Calculated properties

Y3IrPt2In2Sn [No. 38] by r2SCAN → resistivity × MFP, worst axis 24.0 ×10⁻¹⁶ Ω m²
Fe2VS4 [No. 8] by r2SCAN → mean atomic spin moment of vanadium including its induced spin density 1.81 μB
CaAlSi2 [No. 164] by r2SCAN → real relative permittivity (n² − k²) at 633 nm 15, imaginary part of the dielectric function at 633 nm 12
La3AgSnSe7 [No. 173] by r2SCAN+rVV10 → average QTAIM atomic volume of Ag 19.9 Å3, average QTAIM atomic volume of La 21.8 Å3, average QTAIM atomic volume of Sn 18.8 Å3, average QTAIM atomic volume of Se 30.6 Å3